formula & system & method & remark & stable charge with the Fermi level at the VBM of β-Ga2O3 [e] & stable charge with the Fermi level at the CBM of β-Ga2O3 [e] \\
\hline
an O vacancy near the interface of amorphous Al2O3 on β-Ga2O3(-201) & 0.8 Å into the β-Ga2O3 from interface 2, at a site bonded to 3 Ga & r²SCAN & one site in one model; shallow levels aren't counted; includes a wider rearrangement of the stack & 2 & 0.00 \\